Calculations on a (100)-oriented surface of monoclinic Sn2Zn2Sr (P21/m) (18.7 Å film) with MS0 (remark: doubtful: it includes the strain energy of another functional's geometry) yield a surface energy of 0.65 J m⁻². With SevenNet-0 (machine-learned potential), we obtain for Cr replacing Ti (12-fold site) in tetragonal Ti5Te4 (I4/m) (1 in 15) a substitution energy E_sub of 0.69 eV. Calculations on the neutral S vacancy (site 3 of 3) in monoclinic Zn2Hg2S3Se (Pm) (32-atom cell) with HSE06 hybrid DFT yield a theoretical largest spacing between adjacent energy levels near the Fermi level of 1.988 eV and a theoretical highest occupied to lowest unoccupied eigenvalue gap of 1.988 eV. With r2SCAN+D3(BJ), we obtain for the (100) surface of CsRbBr2F2 (I4mm) (4.2 Å film) a surface energy of 0.28 J m⁻². With HSE06 hybrid DFT, we obtain for a (11-20)-oriented surface of trigonal Zn2Ag2SrBa (P-3m1) (4.6 Å film) (remark: doubtful) a density of states within about 0.2 eV of the Fermi energy of 0.496 states/eV per atom. Calculations on Ni replacing Ti in HfGa2-type Al2Ti (1 in 8) with DFT-LDA (remark: doubtful: it includes the strain energy of another functional's geometry) yield a substitution energy E_sub of 1.04 eV. With r2SCAN+rVV10, we obtain for a (100)-oriented surface of tetragonal NiV (P4/nmm) (8.8 Å film) a work function φ of 4.18 eV. With MS-PBEl, we obtain for a neutral O interstitial in Al3PSb2 (Pm) (48-atom cell) a theoretical largest spacing between adjacent energy levels near the Fermi level of 1.181 eV and a theoretical highest occupied to lowest unoccupied eigenvalue gap of 1.181 eV. With r2SCAN meta-GGA, we obtain for orthorhombic Hf4SiC2 (Cmcm) an E_form of -0.93 eV atom⁻¹. With TASK, we obtain for a (11-20)-oriented surface of trigonal VTa2O6 (P-31m) (7.7 Å film) a highest spin magnetic moment among all atomic sites of 2.378 Bohr magnetons. Calculations on a (110)-oriented surface of Heusler AlCo2Zr (4.2 Å film) with HSE12s yield a magnetic moment per atom of 0.75 μB/atom. With r2SCAN meta-GGA, we obtain for Ir replacing Nb in cubic Laves phase Co2Nb (1 in 8) (remark: doubtful) a total magnetization of the cell of 27.46 Bohr magnetons and a highest spin magnetic moment among all atomic sites of 1.877 Bohr magnetons. With HSE06+D3(BJ), we obtain for an ultrathin sheet of monoclinic ReMo4S8Se2 (Cm) (1 layer) a work function φ of 4.07 eV. With PET-MAD-S 1.6 (machine-learned potential), we obtain for Ga replacing Sn (site 4 of 4) in triclinic Sn4Mg2Sr (P-1) (1 in 16) a substitution energy E_sub of -0.06 eV. Calculations on a (11-20)-oriented surface of rhombohedral Zn2Cd2Se3Te (R3m) (10.5 Å film) with vdW-DF3-opt2 yield a theoretical band-gap energy of 1.11 eV. Calculations on tetragonal GaInIr2 (P4/mmm) with DFT-LDA (remark: doubtful: it includes the strain energy of another functional's geometry) yield an E_form of -0.23 eV atom⁻¹.